Simulation summary

| Formula | Symmetry | System | Functional | Result |
|---|---|---|---|---|
| BaPdO3 | P63/mmc | - | r2SCAN+rVV10 | density 6.98 g/cm³; energy above competing phases 73 meV/atom; cohesive energy 4.69 eV/atom |
| tetragonal CsAu3Ga4 | P4/mmm | - | r2SCAN+rVV10 | density 8.84 g/cm³; energy above competing phases 78 meV/atom; cohesive energy 3.26 eV/atom; states at Fermi level 0.32 per eV per atom |
| trigonal Cs2RbO | P-3m1 | - | r2SCAN+rVV10 | net moment 0.00 μB/atom |
| tetragonal In2TeS4 | I4/m | - | HSE06+D3 | energy of formation -0.46 eV/atom |
| orthorhombic MgNb2O4 | Pbcn | - | DFT-r2SCAN | static permittivity 12.0 |
| (0 0 1) tetragonal Bi2O2ICl surface | P4/nmm | another cut | r2SCAN+rVV10 | surface energy 0.23 J/m2 |
| rhombohedral ScAlF6 | R-3 | - | DFT-r2SCAN | volume 13.0 Å³/atom |
| orthorhombic Cs3KHf2O6 | Pmc21 | - | DFT-r2SCAN | calculated least direct gap 4.38 eV |